DFT results

cyclo-[CH(SiCl$_{2}$)CHCHCHCH] on Si-terminated TaSi$_{2}$(10$\bar{1}$2) by rev-vdW-DF2 => Si-C bond length within the adsorbate 1.92 Å, longest C-C bond length within the adsorbate 1.55 Å